Computed values

hybrid DFT (HSE06) predicts that Er(SO4)(OH) (space group P21/c) (remark: 4f levels left out) has a computed bandgap of 7.7 eV.
DFT (r2SCAN) predicts that Ag5Al2 (space group C2/c) has a ρ × λ (worst axis) of 12.4 ×10⁻¹⁶ Ω m².
r2SCAN+rVV10 predicts that TlUSe2Cl (space group P21/m) has a mean Bader atomic volume of thallium of 31.3 Å3, a mean Bader atomic volume of uranium of 20.6 Å3, a mean Bader atomic volume of selenium of 33.9 Å3 and a mean Bader atomic volume of chlorine of 33.8 Å3.
DFT (r2SCAN) predicts that silver zinc phosphate (space group P21) has a first-neighbor distance r(P–O) of 1.54 Å, a first-neighbor distance r(Zn–O) of 1.93 Å and a first-neighbor distance r(Ag–O) of 2.34 Å.